Calculated properties

## SrPdCuGe2 (I-4m2)
DFT-r2SCAN results
electron–phonon mass-enhancement parameter λ: 0.65
share of the total EPC constant due to the three lowest-frequency phonon branches: 50 %
SC transition temperature (Tc): 2.1 K
Tc^aniso: 2.2 K
McMillan superconducting critical temperature: 2.4 K
Tc (Allen-Dynes): 2.5 K

## cubic Ir7Sc4Si6 (Im-3m)
DFT-r2SCAN results
electron–phonon mass-enhancement parameter λ: 0.28
share of the total EPC constant due to the three lowest-frequency phonon branches: 8 %
SC transition temperature (Tc): 0.00 K
Tc^aniso: 0.00 K
phonon-enhanced Sommerfeld coefficient: 18 mJ/(K² mol of formula units)
Fermi-level density of states g(EF) summed over spin: 0.36 per eV per atom

## orthorhombic AlSr2Si3 (Imm2)
DFT-r2SCAN results
electron–phonon mass-enhancement parameter λ: 0.50
share of the total EPC constant due to the three lowest-frequency phonon branches: 26 %
SC transition temperature (Tc): 1.3 K
Tc^aniso: 1.5 K
McMillan superconducting critical temperature: 1.6 K
Tc (Allen-Dynes): 1.6 K

## tetragonal Pt5Mg2B (I4mm)
DFT-r2SCAN results
electron–phonon mass-enhancement parameter λ: 0.21
share of the total EPC constant due to the three lowest-frequency phonon branches: 34 %
SC transition temperature (Tc): 0.00 K
Tc^aniso: 0.00 K
phonon-enhanced Sommerfeld coefficient: 8.3 mJ/(K² mol of formula units)
Fermi-level density of states g(EF) summed over spin: 0.36 per eV per atom

## cubic InCu4Ca (F-43m)
DFT-r2SCAN results
electron–phonon mass-enhancement parameter λ: 0.35
share of the total EPC constant due to the three lowest-frequency phonon branches: 27 %
SC transition temperature (Tc): 0.00 K
Tc^aniso: 0.00 K
phonon-enhanced Sommerfeld coefficient: 9.3 mJ/(K² mol of formula units)
Fermi-level density of states g(EF) summed over spin: 0.49 per eV per atom

## hexagonal PtHoAs (P63/mmc)
DFT-r2SCAN results
electron–phonon mass-enhancement parameter λ: 0.34
share of the total EPC constant due to the three lowest-frequency phonon branches: 34 %
superconducting Tc without 4f moments: 0.00 K
superconducting transition temperature from an anisotropic calculation without 4f moments: 0.00 K
phonon-enhanced Sommerfeld coefficient: 2.0 mJ/(K² mol of formula units)
Fermi-level density of states g(EF) summed over spin: 0.21 per eV per atom

## hexagonal In5RhY3 (P-62m)
DFT-r2SCAN results
electron–phonon mass-enhancement parameter λ: 0.20
share of the total EPC constant due to the three lowest-frequency phonon branches: 15 %
SC transition temperature (Tc): 0.00 K
Tc^aniso: 0.00 K
phonon-enhanced Sommerfeld coefficient: 7.7 mJ/(K² mol of formula units)
Fermi-level density of states g(EF) summed over spin: 0.30 per eV per atom

## orthorhombic YGe2 (Cmmm)
DFT-r2SCAN results
electron–phonon mass-enhancement parameter λ: 0.60
share of the total EPC constant due to the three lowest-frequency phonon branches: 35 %
SC transition temperature (Tc): 1.6 K
Tc^aniso: 1.7 K
McMillan superconducting critical temperature: 1.8 K
Tc (Allen-Dynes): 1.9 K
measured: YGe2 (Cc (tetragonal), I41/amd): superconducting temperature = 3.8 K

## tetragonal Ga5RhSc (P4/mmm)
DFT-r2SCAN results
electron–phonon mass-enhancement parameter λ: 0.38
share of the total EPC constant due to the three lowest-frequency phonon branches: 24 %
SC transition temperature (Tc): 0.18 K
Tc^aniso: 0.18 K
McMillan superconducting critical temperature: 0.21 K
Tc (Allen-Dynes): 0.21 K

## Y2PdPt3Al2 (P3m1)
DFT-r2SCAN results
electron–phonon mass-enhancement parameter λ: 0.35
share of the total EPC constant due to the three lowest-frequency phonon branches: 26 %
SC transition temperature (Tc): 0.00 K
Tc^aniso: 0.00 K
phonon-enhanced Sommerfeld coefficient: 12 mJ/(K² mol of formula units)
Fermi-level density of states g(EF) summed over spin: 0.49 per eV per atom

## NiSi2P3 (Imm2)
DFT-r2SCAN results
electron–phonon mass-enhancement parameter λ: 0.20
share of the total EPC constant due to the three lowest-frequency phonon branches: 58 %
SC transition temperature (Tc): 0.00 K
Tc^aniso: 0.00 K
phonon-enhanced Sommerfeld coefficient: 3.5 mJ/(K² mol of formula units)
Fermi-level density of states g(EF) summed over spin: 0.21 per eV per atom

## LaMgPt4 (F-43m)
PBEsol + SOC results
electron–phonon mass-enhancement parameter λ: 0.53
share of the total EPC constant due to the three lowest-frequency phonon branches: 49 %
SC transition temperature (Tc): 0.75 K
Tc^aniso: 0.83 K
McMillan superconducting critical temperature: 0.86 K
Tc (Allen-Dynes): 0.87 K

## hexagonal AlCuDy (P-62m)
DFT-r2SCAN results
electron–phonon mass-enhancement parameter λ: 0.44
share of the total EPC constant due to the three lowest-frequency phonon branches: 26 %
superconducting Tc without 4f moments: 0.49 K
superconducting transition temperature from an anisotropic calculation without 4f moments: 0.58 K
superconducting transition temperature from the McMillan equation without 4f moments: 0.58 K
Tc (Allen-Dynes, no 4f moments): 0.59 K

## ScAu2In (Fm-3m)
DFT-r2SCAN results
electron–phonon mass-enhancement parameter λ: 0.67
share of the total EPC constant due to the three lowest-frequency phonon branches: 60 %
SC transition temperature (Tc): 1.4 K
Tc^aniso: 1.6 K
McMillan superconducting critical temperature: 1.7 K
Tc (Allen-Dynes): 1.7 K
measured: ScAu2In (CsCl type, Pm-3m): superconducting temperature = 3.02 K

## Ta2MoRh (Fm-3m)
PBEsol + SOC results
electron–phonon mass-enhancement parameter λ: 0.80
share of the total EPC constant due to the three lowest-frequency phonon branches: 47 %
SC transition temperature (Tc): 6.2 K
Tc^aniso: 7.0 K
McMillan superconducting critical temperature: 6.4 K
Tc (Allen-Dynes): 6.7 K

## tetragonal Ni4YP2 (P42/mnm)
DFT-r2SCAN results
electron–phonon mass-enhancement parameter λ: 0.31
share of the total EPC constant due to the three lowest-frequency phonon branches: 11 %
SC transition temperature (Tc): 0.00 K
Tc^aniso: 0.00 K
phonon-enhanced Sommerfeld coefficient: 15 mJ/(K² mol of formula units)
Fermi-level density of states g(EF) summed over spin: 0.70 per eV per atom